First-principles data

Task: estimate the PBEsol on r2SCAN geometries result for interstitial C (in the electrode's outer plane; nearest its centre are C at 0.0 Å, Mo at 2.0 Å and Mo at 2.0 Å) in a stack of amorphous Al2O3 between Mo(110) electrodes with 6.2 more O per nm² (remark: atoms' shifts narrowly missed their lab check; one small model of the interface; the stack has a lower, rebuilt form; includes a wider rearrangement of the stack).
Answer: defect-induced initial-state Al 2p core-level shift for one atom 3.4 Å from the defect center -0.26 eV, initial-state ΔBE(Mo 3d) due to the defect (avg. of 2 atoms, 3.5 Å from defect center) -0.01 eV, initial-state Mo 3d BE shift due to the defect for the atom with the lower of 2 distinct values 3.6 Å from its center -0.09 eV, defect-induced chemical shift of the molybdenum 3d binding energy (initial state, one atom, higher-valued of 2 environments at 3.6 Å from the defect centre) 0.03 eV, defect-induced initial-state O 1s core-level shift for one atom 3.6 Å from the defect center -0.92 eV and defect-induced initial-state Al 2p core-level shift for one atom 3.8 Å from the defect center -0.48 eV

Task: estimate the PBEsol on HSE06 geometries result for In on Al's site (charge 0; 5.1 Å into the amorphous Al2O3 from the interface; nearest its centre are In at 0.0 Å, O at 2.0 Å and O at 2.0 Å) in a stack of amorphous Al2O3 on an amorphous InGaZnO4 substrate (remark: atoms' shifts narrowly missed their lab check; one small model of the interface).
Answer: defect-induced initial-state Al 2p core-level shift for one atom 2.9 Å from the defect center 0.09 eV, defect-induced initial-state Al 2p core-level shift for one atom 3.0 Å from the defect center 0.40 eV, defect-induced initial-state O 1s core-level shift for one atom 3.1 Å from the defect center 0.40 eV, defect-induced initial-state Al 2p core-level shift for one atom 3.2 Å from the defect center 0.01 eV, defect-induced initial-state Al 2p core-level shift for one atom 3.3 Å from the defect center 0.05 eV and defect-induced initial-state Al 2p core-level shift for one atom 3.4 Å from the defect center 0.15 eV